According to r²SCAN ΔSCF on r²SCAN+rVV10 geometries, an O atom (in a molecule with no bond to the surface; bonded to S; one of 2 alike) of intact adsorbed MeSO3H on silylated SiO₂ (α-cristobalite, (101) face) with 2.4 –OSi(CH₃)₃ and 2.4 residual OH per nm² (coverage 0.61 per nm²) (remark: not checked against measurements; one of several forms of this termination) has an O 1s binding energy shift relative to O bonded to S in gas-phase methanesulfonic acid of -1.20 eV, an initial-state part of the O 1s shift (relative to O bonded to S in gaseous MeSO3H) of -0.27 eV and a final-state (screening) part of the O 1s shift (relative to O bonded to S in gaseous MeSO3H) of -0.93 eV.